When Sc3WN5 (P21/m) is calculated with DFT-r2SCAN, the net spin moment is 0.0 μB per atom. We ran DFT-r2SCAN on AlGaO3 (#161) and found that its net spin moment is 0.0 μB per atom. When Ti2PtO6 (#58) is calculated with DFT-r2SCAN, the net spin moment is 0.0 μB per atom. When TmMnB4 (Pbam) is calculated with DFT-r2SCAN (remark: 4f moments left out), the net spin moment is 0.0 μB per atom. When SnTiFeO6 (#4) is calculated with r²SCAN+U+rVV10, the net spin moment is 0.1 μB per atom. When Sc2Si5Sb3 (#160) is calculated with r²SCAN+rVV10, the net spin moment is 0.0 μB per atom. When TiSr2SiO6 (#11) is calculated with DFT-r2SCAN, the net spin moment is 0.0 μB per atom. When Li2CoPO4F (#62) is calculated with r²SCAN+U, the net spin moment is 0.0 μB per atom. We ran r²SCAN+U on Fe21Al9O40 (C2) and found that its net spin moment is 1.2 μB per atom. We ran DFT-r2SCAN on Rb2KZrSeIF4 (I4mm) and found that its net spin moment is 0.0 μB per atom. We ran r²SCAN+rVV10 on HfS2 (#194) and found that its net spin moment is 0.0 μB per atom. When MoY2N3 (#26) is calculated with DFT-r2SCAN, the net spin moment is 0.0 μB per atom.